Computed values

Formula; Symmetry; System; Functional; Remark; Defect formation energy with EF halfway between the VBM and CBM [eV]
Na2BeSiO4; P21/c, monoclinic; Be-on-Si antisite (Be(Si)), in the growth limit that most favours this defect; r²SCAN with HSE06 band edges; further charges may be stable; 1.84
Ba5Se4S; Immm; K on Ba's site, site 2a at 0 0 0, in the growth that favours it most; r²SCAN+rVV10 with HSE06 band edges; further charges may be stable; -0.14
LaTa3O9; Pnma; La on Ta's site, site 8d at 0.22 0.0 0.28, in the growth that favours it most; r²SCAN with HSE06 band edges; -; 2.61
YSbSe3; P21/m, monoclinic; native Se interstitial (Se(i)), in the growth limit that most favours this defect; r²SCAN+rVV10 with HSE06 band edges; further charges may be stable; 1.07
LiTbSe2; R-3m; Se vacancy, in the growth that favours it most; r²SCAN with HSE06 band edges; -; 0.24
LuBi3O6; R-3, rhombohedral; native O interstitial (O(i)), in the growth limit that most favours this defect; r²SCAN with HSE06 band edges; further charges may be stable; -0.04
Ca4GeN4; P21/c, monoclinic; O atom occupying a N lattice site (O(N)), Wyckoff site 4e at 0.09, 0.75, 0.51, growth conditions giving the lowest defect formation energy; r²SCAN with HSE06 band edges; -; 0.48
InGa7N8; Cm, monoclinic; native Ga interstitial (Ga(i)), μi fixed by the host's decomposition phases; r²SCAN with HSE06 band edges; -; 5.54